Simulation summary

RPBE on rescaled r²SCAN geometries run on Rh-Al compound RhAl (Pm-3m), freestanding 1.55-nm-diameter nanowire oriented along the [111] direction, 74 atoms per unit cell, composition Al37Rh37, T = 300 K, transport along the wire axis (remark: not checked against measurements; a slightly lower magnetic state may exist; the k-mesh may miscount a channel) finished: ballistic conductance = 8.75 G₀, ballistic conductance per unit cross-sectional area = 0.348 ×10¹⁵ S/m², Sharvin conductance per unit area relative to the bulk value = 0.816, (σ/τ)/(σ/τ)_bulk at equal constant τ = 0.268
RPBE on rescaled r²SCAN geometries run on NbAs (niobium arsenide) (I41md), freestanding 0.43-nm-diameter nanowire oriented along the [110] direction, 4 atoms per unit cell, composition Nb2As2, T = 300 K, transport along the wire axis (remark: not checked against measurements) finished: ballistic conductance at -0.2 eV relative to the Fermi level = 1.48 G₀, ballistic conductance at -0.1 eV relative to the Fermi level = 1.50 G₀, ballistic conductance at +0.1 eV relative to the Fermi level = 2.12 G₀, ballistic conductance at +0.2 eV relative to the Fermi level = 2.05 G₀
RPBE on rescaled r²SCAN geometries run on Ir (Fm-3m), freestanding 0.82-nm-diameter nanowire oriented along the [110] direction, longitudinal transport at 300 K, 10 atoms per period (remark: not checked against measurements; functionals differ widely on its moments) finished: ballistic conductance = 12.3 G₀, ballistic conductance per unit cross-sectional area = 1.78 ×10¹⁵ S/m², Sharvin conductance per unit area relative to the bulk value = 0.895, (σ/τ)/(σ/τ)_bulk at equal constant τ = 0.396, G↑/(G↑ + G↓) in the ballistic limit (↑ = majority spin) = 48 %
RPBE on rescaled r²SCAN geometries run on IrAl (Pm-3m), free-standing 0.57 nm diameter [110] nanowire, 8 atoms per repeat, as Al4Ir4, 300 K, current along the wire (remark: not checked against measurements; gapped, so only thermal carriers conduct and the value is very unsure) finished: ballistic conductance = 0.154 G₀, ballistic conductance per unit cross-sectional area = 0.0460 ×10¹⁵ S/m², Sharvin conductance per unit area relative to the bulk value = 0.143, (σ/τ)/(σ/τ)_bulk at equal constant τ = 0.0322
RPBE on rescaled r²SCAN geometries run on Al (Fm-3m), freestanding 1.03-nm-diameter nanowire oriented along the [100] direction, longitudinal transport at 300 K, 21 atoms per period (remark: not checked against measurements) finished: ballistic conductance at -0.2 eV relative to the Fermi level = 17.5 G₀, ballistic conductance at -0.1 eV relative to the Fermi level = 17.0 G₀, ballistic conductance at +0.1 eV relative to the Fermi level = 14.9 G₀, ballistic conductance at +0.2 eV relative to the Fermi level = 14.5 G₀
RPBE on rescaled r²SCAN geometries run on MoSi2 (I4/mmm), free-standing 1.28 nm diameter [001] nanowire, 75 atoms per repeat, as Mo25Si50, 300 K, current along the wire (remark: not checked against measurements; functionals differ widely on its moments; its moments gain little, and may vanish with more k-points; the k-mesh may miscount a channel) finished: ballistic conductance = 6.14 G₀, ballistic conductance per unit cross-sectional area = 0.365 ×10¹⁵ S/m², Sharvin conductance per unit area relative to the bulk value = 2.80, (σ/τ)/(σ/τ)_bulk at equal constant τ = 1.73
DFT-r2SCAN run on Ag (Fm-3m), freestanding 0.56-nm-diameter nanowire oriented along the [111] direction, longitudinal transport at 300 K, 10 atoms per period (remark: not checked against measurements; partly reconstructed from the ideal cut) finished: ballistic conductance = 3.00 G₀, ballistic conductance per unit cross-sectional area = 0.955 ×10¹⁵ S/m², Sharvin conductance per unit area relative to the bulk value = 1.10, (σ/τ)/(σ/τ)_bulk at equal constant τ = 0.985
RPBE on rescaled r²SCAN geometries run on Nb (Im-3m), freestanding 0.75-nm-diameter nanowire oriented along the [111] direction, longitudinal transport at 300 K, 7 atoms per period (remark: not checked against measurements) finished: ballistic conductance at -0.2 eV relative to the Fermi level = 8.42 G₀, ballistic conductance at -0.1 eV relative to the Fermi level = 8.97 G₀, ballistic conductance at +0.1 eV relative to the Fermi level = 9.00 G₀, ballistic conductance at +0.2 eV relative to the Fermi level = 9.84 G₀
DFT-r2SCAN run on W (Im-3m), freestanding 1.28-nm-diameter nanowire oriented along the [110] direction, longitudinal transport at 300 K, 36 atoms per period (remark: not checked against measurements; magnetic here, unlike the bulk, perhaps spuriously; the k-mesh may miscount a channel) finished: ballistic conductance = 7.33 G₀, ballistic conductance per unit cross-sectional area = 0.443 ×10¹⁵ S/m², Sharvin conductance per unit area relative to the bulk value = 0.560, (σ/τ)/(σ/τ)_bulk at equal constant τ = 0.133, G↑/(G↑ + G↓) in the ballistic limit (↑ = majority spin) = 50 %
RPBE on rescaled r²SCAN geometries run on TaN (tantalum nitride) (P-6m2), freestanding 1.07-nm-diameter nanowire oriented along the [0001] direction, 24 atoms per unit cell, composition Ta12N12, T = 300 K, transport along the wire axis (remark: not checked against measurements; functionals differ widely on its moments; another spin state competes) finished: ballistic conductance at -0.2 eV relative to the Fermi level = 7.74 G₀, ballistic conductance at -0.1 eV relative to the Fermi level = 10.1 G₀, ballistic conductance at +0.1 eV relative to the Fermi level = 9.34 G₀, ballistic conductance at +0.2 eV relative to the Fermi level = 8.63 G₀
DFT-r2SCAN run on NiSi2 (nickel silicide) (Fm-3m), freestanding 0.63-nm-diameter nanowire oriented along the [110] direction, 9 atoms per unit cell, composition Ni3Si6, T = 300 K, transport along the wire axis (remark: not checked against measurements) finished: ballistic conductance at -0.2 eV relative to the Fermi level = 5.01 G₀, ballistic conductance at -0.1 eV relative to the Fermi level = 4.96 G₀, ballistic conductance at +0.1 eV relative to the Fermi level = 4.16 G₀, ballistic conductance at +0.2 eV relative to the Fermi level = 4.50 G₀
PBEsol + non-self-consistent spin-orbit coupling on rescaled r²SCAN geometries run on RhSi (P213), free-standing 0.64 nm diameter [111] nanowire, 20 atoms per repeat, as Rh10Si10, 300 K, current along the wire (remark: not checked against measurements; gapped, so only thermal carriers conduct and the value is very unsure) finished: ballistic conductance = 0.400 G₀, ballistic conductance per unit cross-sectional area = 0.0984 ×10¹⁵ S/m², Sharvin conductance per unit area relative to the bulk value = 0.977, (σ/τ)/(σ/τ)_bulk at equal constant τ = 0.510
DFT-r2SCAN run on Ru (P63/mmc), freestanding 0.86-nm-diameter nanowire oriented along the [10-10] direction, longitudinal transport at 300 K, 20 atoms per period (remark: not checked against measurements; magnetic here, unlike the bulk, perhaps spuriously; functionals differ widely on its moments; a lower magnetic state may have been missed) finished: ballistic conductance = 4.75 G₀, ballistic conductance per unit cross-sectional area = 0.637 ×10¹⁵ S/m², Sharvin conductance per unit area relative to the bulk value = 0.453, (σ/τ)/(σ/τ)_bulk at equal constant τ = 0.179, G↑/(G↑ + G↓) in the ballistic limit (↑ = majority spin) = 57 %
PBEsol + non-self-consistent spin-orbit coupling on rescaled r²SCAN geometries run on Au (Fm-3m), freestanding 0.77-nm-diameter nanowire oriented along the [111] direction, longitudinal transport at 300 K, 19 atoms per period (remark: not checked against measurements; partly reconstructed from the ideal cut) finished: ballistic conductance at -0.2 eV relative to the Fermi level = 4.08 G₀, ballistic conductance at -0.1 eV relative to the Fermi level = 3.27 G₀, ballistic conductance at +0.1 eV relative to the Fermi level = 2.87 G₀, ballistic conductance at +0.2 eV relative to the Fermi level = 2.74 G₀
RPBE on rescaled r²SCAN geometries run on CoSi2 (Fm-3m), free-standing 1.01 nm diameter [110] nanowire, 24 atoms per repeat, as Co8Si16, 300 K, current along the wire (remark: not checked against measurements; the k-mesh may miscount a channel; run without spin, though it may be magnetic) finished: ballistic conductance = 4.95 G₀, ballistic conductance per unit cross-sectional area = 0.468 ×10¹⁵ S/m², Sharvin conductance per unit area relative to the bulk value = 0.597, (σ/τ)/(σ/τ)_bulk at equal constant τ = 0.271
PBEsol + non-self-consistent spin-orbit coupling on rescaled r²SCAN geometries run on Ta (Im-3m), freestanding 1.24-nm-diameter nanowire oriented along the [111] direction, longitudinal transport at 300 K, 19 atoms per period (remark: not checked against measurements; functionals differ widely on its moments) finished: ballistic conductance = 13.7 G₀, ballistic conductance per unit cross-sectional area = 0.896 ×10¹⁵ S/m², Sharvin conductance per unit area relative to the bulk value = 0.494, (σ/τ)/(σ/τ)_bulk at equal constant τ = 0.257
DFT-r2SCAN run on Ti-Al compound TiAl (P4/mmm), freestanding 0.95-nm-diameter nanowire oriented along the [001] direction, indices of the four-atom cell, 18 atoms per repeat, as Al9Ti9, 300 K, current along the wire (remark: not checked against measurements; magnetic here, unlike the bulk, perhaps spuriously; a lower magnetic state may have been missed) finished: ballistic conductance at -0.2 eV relative to the Fermi level = 4.07 G₀, ballistic conductance at -0.1 eV relative to the Fermi level = 2.95 G₀, ballistic conductance at +0.1 eV relative to the Fermi level = 2.96 G₀, ballistic conductance at +0.2 eV relative to the Fermi level = 4.61 G₀
RPBE on rescaled r²SCAN geometries run on Rh (Fm-3m), free-standing 0.96 nm diameter [110] nanowire, 14 atoms per repeat, 300 K, current along the wire (remark: not checked against measurements; functionals differ widely on its moments) finished: ballistic conductance = 15.5 G₀, ballistic conductance per unit cross-sectional area = 1.63 ×10¹⁵ S/m², Sharvin conductance per unit area relative to the bulk value = 0.722, (σ/τ)/(σ/τ)_bulk at equal constant τ = 0.470, G↑/(G↑ + G↓) in the ballistic limit (↑ = majority spin) = 46 %
PBEsol on rescaled r²SCAN geometries run on ZrN (zirconium nitride) (Fm-3m), freestanding 0.63-nm-diameter nanowire oriented along the [100] direction, 12 atoms per unit cell, composition Zr6N6, T = 300 K, transport along the wire axis (remark: not checked against measurements) finished: ballistic conductance at -0.2 eV relative to the Fermi level = 3.11 G₀, ballistic conductance at -0.1 eV relative to the Fermi level = 3.81 G₀, ballistic conductance at +0.1 eV relative to the Fermi level = 4.05 G₀, ballistic conductance at +0.2 eV relative to the Fermi level = 4.77 G₀
PBEsol on rescaled r²SCAN geometries run on TaP (I41md), free-standing 0.65 nm diameter [110] nanowire, 10 atoms per repeat, as Ta5P5, 300 K, current along the wire (remark: not checked against measurements; partly reconstructed from the ideal cut) finished: ballistic conductance = 3.32 G₀, ballistic conductance per unit cross-sectional area = 0.778 ×10¹⁵ S/m², Sharvin conductance per unit area relative to the bulk value = 14.3, (σ/τ)/(σ/τ)_bulk at equal constant τ = 12.6
PBEsol on rescaled r²SCAN geometries run on Ru-Al compound RuAl (Pm-3m), freestanding 1.56-nm-diameter nanowire oriented along the [111] direction, 74 atoms per unit cell, composition Al37Ru37, T = 300 K, transport along the wire axis (remark: not checked against measurements; functionals differ widely on its moments; the k-mesh may miscount a channel) finished: ballistic conductance at -0.2 eV relative to the Fermi level = 17.2 G₀, ballistic conductance at -0.1 eV relative to the Fermi level = 13.9 G₀, ballistic conductance at +0.1 eV relative to the Fermi level = 12.3 G₀, ballistic conductance at +0.2 eV relative to the Fermi level = 10.8 G₀
DFT-PBEsol run on Pt (Fm-3m), free-standing 0.63 nm diameter [100] nanowire, 8 atoms per repeat, 300 K, current along the wire (remark: not checked against measurements; another spin state competes) finished: ballistic conductance = 3.57 G₀, ballistic conductance per unit cross-sectional area = 0.900 ×10¹⁵ S/m², Sharvin conductance per unit area relative to the bulk value = 0.412, (σ/τ)/(σ/τ)_bulk at equal constant τ = 0.215
RPBE on rescaled r²SCAN geometries run on NbSi2 (niobium silicide) (P6222), freestanding 0.48-nm-diameter nanowire oriented along the [2-1-10] direction, 6 atoms per unit cell, composition Nb2Si4, T = 300 K, transport along the wire axis (remark: not checked against measurements; partly reconstructed from the ideal cut; gapped, so only thermal carriers conduct and the value is very unsure) finished: ballistic conductance = 0.169 G₀, ballistic conductance per unit cross-sectional area = 0.0705 ×10¹⁵ S/m², Sharvin conductance per unit area relative to the bulk value = 0.199, (σ/τ)/(σ/τ)_bulk at equal constant τ = 0.148
RPBE on rescaled r²SCAN geometries run on Ni-Al compound NiAl (Pm-3m), freestanding 1.07-nm-diameter nanowire oriented along the [111] direction, 38 atoms per unit cell, composition Al19Ni19, T = 300 K, transport along the wire axis (remark: not checked against measurements) finished: ballistic conductance at -0.2 eV relative to the Fermi level = 9.38 G₀, ballistic conductance at -0.1 eV relative to the Fermi level = 11.4 G₀, ballistic conductance at +0.1 eV relative to the Fermi level = 9.84 G₀, ballistic conductance at +0.2 eV relative to the Fermi level = 12.5 G₀